Simulation summary

formula & symmetry & functional & plasmonic quality −ε1/ε2 at 555 nm & reflectance at 555 nm [%] \\
\hline
BaLa2O2 & I4/mmm & r²SCAN & 0.10 & 30 \\